Q: What does r2SCAN0 give for BaFeS<sub>2</sub>O<sub>8</sub> [P-3m1] (ε_[0001] = +0.75%, uniaxial)?
A: The magnetization M is 0.33 μB/atom.

Q: What does HLE17 give for FeCuSb2O6 [R3] (on the lattice of FeCuBi2O6)?
A: The magnetization M is 0.50 μB/atom.